Simulation summary

[r²SCAN] amorphous InGaO_x (In/Ga = 2/1), In atom (bonded to 5 O and 1 H; to 5 O without the defect; 1.98 Å from the defect) at interstitial H (charge -1; as H on metal; nearest metals In at 1.8 Å, In at 2.0 Å, Ga at 2.7 Å, In at 3.5 Å and In at 3.6 Å) (remark: not checked against measurements; a learned potential made the glass; usually not the lowest form at this charge; includes a lasting rearrangement of the glass; without the cell's charged background, about 0.2 eV higher per unit of positive charge; with the core hole its sign may differ): initial-state In 1s binding-energy shift (relative to its element's mean in the defect-free film) = 0.28 eV, initial-state In 1s binding-energy shift (relative to the same atom without the defect) = 0.24 eV
[r²SCAN] amorphous InZnO_x (In/Zn = 5/1), In atom (with a share of the trapped electrons; neighbours O at 2.14, 2.22, 2.27, 2.30 and 2.43 Å; nearest metal Zn at 2.68 Å; 1.85 Å from the defect) at an O vacancy (charge 0; the missing O was bonded to 1 In and 2 Zn; nearest metals Zn at 1.6 Å, Zn at 1.6 Å, In at 1.8 Å, In at 3.1 Å and In at 3.6 Å) (remark: not checked against measurements; a learned potential made the glass; with the core hole its sign may differ): initial-state In 1s binding-energy shift (relative to its element's mean in the defect-free film) = 0.35 eV, initial-state In 1s binding-energy shift (relative to the same atom without the defect) = 0.61 eV
[r²SCAN] amorphous InZnO_x (In/Zn = 2/1), In atom (bonded to 5 O; 2.19 Å from the defect) at an O vacancy (charge +2; the missing O was bonded to 2 In and 2 Zn; nearest metals Zn at 2.0 Å, In at 2.2 Å, Zn at 2.3 Å, In at 2.4 Å and In at 3.6 Å) (remark: not checked against measurements; a learned potential made the glass; includes a lasting rearrangement of the glass; without the cell's charged background, about 0.2 eV higher per unit of positive charge; with the core hole its sign may differ): initial-state In 1s binding-energy shift (relative to its element's mean in the defect-free film) = 0.22 eV, initial-state In 1s binding-energy shift (relative to the same atom without the defect) = -0.01 eV
[r²SCAN] amorphous In-Ga-Zn oxide (In:Ga:Zn = 3:2:1), In atom (bonded to 4 O and 1 H; to 5 O without the defect; 1.87 Å from the defect) at interstitial H (charge -1; as H on metal; nearest metals In at 1.8 Å, In at 1.9 Å, In at 2.7 Å, In at 3.0 Å and Zn at 3.2 Å) (remark: not checked against measurements; a learned potential made the glass; usually not the lowest form at this charge; without the cell's charged background, about 0.2 eV higher per unit of positive charge; with the core hole its sign may differ): initial-state In 1s binding-energy shift (relative to its element's mean in the defect-free film) = 0.28 eV, initial-state In 1s binding-energy shift (relative to the same atom without the defect) = 0.45 eV